{"compound": "cubic BN (F-43m) with Ge on 3.12% of the N sites (2.7×10²¹ cm⁻³)", "system": "periodic array of neutral dopants, at the undoped r2SCAN lattice, site symmetry 3m, no spin-orbit coupling", "method": "r2SCAN meta-GGA", "remark": "not checked against measurements; another form is close in energy, and other methods may prefer it", "theoretical mean energy of the second-lowest minority-spin Ge p level in the gap (above the valence band edge) [eV]": 2.99, "theoretical bottom of the second-lowest minority-spin Ge p level in the gap (above the valence band edge) [eV]": 2.70, "theoretical top of the second-lowest minority-spin Ge p level in the gap (above the valence band edge) [eV]": 3.22, "filling of the second-lowest minority-spin Ge p level in the gap [%]": 0.0, "share on Ge of the second-lowest minority-spin Ge p level in the gap [%]": 36}